{"compound": "short-circuited Al/PbZr0.5Ti0.5O3/Al heterostructure (tetragonal P4mm film, all layers (001)-oriented)", "system": "16 cation planes thick, ending in (Zr,Ti)O2 below and PbO above, ordered alloy, fcc Al strained to fit the film, abrupt single-domain model, polarized toward the top interface", "method": "r2SCAN+rVV10", "remark": "not checked against measurements; an electrode reconstructed; carriers spilled into the film in r2SCAN+rVV10, so barriers and fields reflect a pinned band edge, not the interface", "out-of-plane polarization of the mid-film structure, evaluated at zero field [μC/cm2]": 91.6, "D-field in the middle of the film [μC/cm2]": 93.5}
{"compound": "a shorted capacitor of wurtzite Al0.67Sc0.33N (0001) between Mo(110) electrodes", "system": "8 cation planes thick, ordered alloy with zigzag chains of the rarer cation, bcc Mo strained to fit the film, abrupt single-domain model, with Al in place of all the outermost cations at its top interface, polarized toward the top interface", "method": "r2SCAN+rVV10", "remark": "not checked against measurements", "normal component of the zero-field polarization for the geometry of the film's central layers, measured from the centrosymmetric layered hexagonal structure [μC/cm2]": 107.7, "D-field in the middle of the film [μC/cm2]": 108.9, "ε_zz at the film center (relative to bulk at the same in-plane lattice) [%]": 0.4, "bulk value of the average out-of-plane cation–anion polar shift [angstrom]": 0.50}